| formula | space group | system | method | remark | defect formation energy [eV] |
|---|---|---|---|---|---|
| C$_{2}$GeInSc$_{4}$ | P$\bar{6}$m2 | neutral Ge$_\text{i}$ center, 32-atom supercell, elemental reference states | SCAN+rVV10 | doubtful: it includes the strain energy of another functional's geometry | 1.18 |
| KVS2O8 | C2/m | neutral H interstitial, 36-atom cell, from the pure elements | r²SCAN+rVV10 | - | 0.81 |